Computed values

MACE-MPA-0 (machine-learned potential) predicts that tetragonal strontium tungsten tin oxide (Sr4WSnO8) in P4/mmm (uniaxial [100] strain of +3%) has a volume per atom of 15.3 Å^3/atom.
BEEF-vdW predicts that tetragonal Ta-Cr compound Ta3Cr2 in I4/mmm ((001) in-plane biaxial strain of +1.2%) has a volume per atom of 15.8 Å^3/atom.
HSE06 predicts that tetragonal Ti-Ta-Cu compound TiTa2Cu in P4mm has a calculated band gap Eg of 0.00 eV.
HSE06@PBE gives α-B2O3 in P3121 (uniaxial [0001] strain of +1.5%) a calculated minimum direct band gap of 8.761 eV.
r²SCAN gives orthorhombic Fe-Pd-Pt compound FePd3Pt5 in Imm2 (AFM, alternating (001) planes) (remark: doubtful) a ΔE relative to the FM-initialized calculation of 77.51 meV per Fe atom.
EAM (force field) predicts that Pd4Ag5 in C2/m (+1.5% biaxial strain in the (001) plane) has an E_strained − E_unstrained of 2.935 meV per atom and an average of the two in-plane principal stresses (tension taken as positive) of 1.906 GPa.
vdW-DF-cx predicts that rhombohedral lanthanum zinc platinum oxide (La2ZnPtO6) in R-3 has a me* of 1.50 m0.
PBEsol+U predicts that tetragonal lithium plutonium oxide (Li3PuO4) in I4/mmm (remark: doubtful) has a near-Fermi-level density of states (DOS, window half-width ≈ 0.2 eV) of 0.273 states/eV per atom and a spin polarization near the Fermi level of 100 %.
PBEsol gives orthorhombic cadmium zinc telluride (Cd2ZnTe3) in Immm a near-Fermi-level density of states (DOS, window half-width ≈ 0.2 eV) of 0.487 states/eV per atom.
PBEsol predicts that orthorhombic calcium copper oxide (CaCu2O3) in Cmmm has a volume per atom of 11.7 Å^3/atom.
PBEsol gives FeNiAu2 in P4mm a total magnetic moment per atom of 0.87 μB/atom.
HSE06 gives triclinic WSeBr2I2 in P1 (remark: doubtful: it includes the strain energy of another functional's geometry) a ΔHf of -0.32 eV atom⁻¹.
r²SCAN gives Hf2CS MAX phase ((0001) in-plane biaxial strain of -3%) a near-Fermi-level density of states (DOS, window half-width ≈ 0.2 eV) of 0.157 states/eV per atom, an E_strained − E_unstrained of 32.08 meV per atom and an average of the two in-plane principal stresses (tension taken as positive) of -12.07 GPa.
MVS gives tetragonal Co-Pd-Zn compound CoPd2Zn in P4mm a near-Fermi-level density of states (DOS, window half-width ≈ 0.2 eV) of 0.639 states/eV per atom, a mean Fermi velocity ⟨vF⟩ of 3.619 10⁵ m/s, a spin polarization near the Fermi level of -51.67 % and a highest spin moment of any atom of 1.949 Bohr magnetons.
HSE06+D3 gives CaAt2 in P-3m1 (+1% biaxial strain in the (0001) plane) a strain along the (0001) plane normal of -0.829 %.
r2SCAN+rVV10 gives orthorhombic tantalum vanadium silicide (TaV2Si6) in C222 a near-Fermi-level density of states (DOS, window half-width ≈ 0.2 eV) of 0.443 states/eV per atom.